DFT results

Calculations on Mg5AuIn (P4/mmm) with r2SCAN yield a reflectance at 450 nm of 75 %, a reflectance at 550 nm of 68 %, a reflectance at 633 nm of 73 % and a reflectance at 650 nm of 72 %.